BiAuNa2 in Cmcm was studied in r2SCAN, quasi-harmonic to first order, where its mean linear thermal expansion at 300 K by r2SCAN equals 33.2 10⁻⁶/K and its mean Grüneisen parameter at 300 K by r2SCAN equals 1.64.